Task: estimate the r2SCAN+rVV10 result for Y-doped tetragonal (P42/nmc) Hf0.5Zr0.5O2 with Y on 6.25% of cation sites and compensating vacancies on 1.56% of O sites (in-plane lattice fixed to the polar phase's (001) plane at 0% biaxial strain, most stable orientation of this phase, one Hf15Zr15Y2O63 special quasirandom structure) (remark: the tetragonal cell is distorted, and is tetragonal only on average).
Answer: average Born effective charge of Y 3.97 e, average Born effective charge of Hf 5.23 e, average Born effective charge of Zr 5.33 e and average Born effective charge of O -2.64 e

Q: What does r2SCAN+rVV10 give for tetragonal (P42/nmc) HfO2 with Y on 6.25% of the cation sites and compensating vacancies on 1.56% of the O sites, with the dopants filling adjacent cation planes in turn, normal to the polar phase's c axis (stress-free, Hf30Y2O63 cell) (remark: the cell is held, and may deform if free)?
A: The average Born effective charge of Y is 3.96 e, the average Born effective charge of Hf is 5.24 e and the average Born effective charge of O is -2.62 e.

Task: estimate the r2SCAN+rVV10 result for Pca2₁ ZrO2 with 6.25% Y on cation sites, compensated by vacancies on 1.56% of O sites ((111) film, εxx = εyy = +2%, single SQS cell (Zr30Y2O63)).
Answer: average Born effective charge of Y 3.98 e, average Born effective charge of Zr 5.34 e and average Born effective charge of O -2.67 e